rev-vdW-DF2 predicts that the reaction Ru(cod)(CO)3* → Ru(CO)3* + cod* on Ru(0001) (cod: 1,5-cyclooctadiene) (remark: this method puts whole depositions too far uphill; a ligand is bound by another atom than usual) has an energy change of the surface reaction, each species adsorbed on its own of -0.31 eV.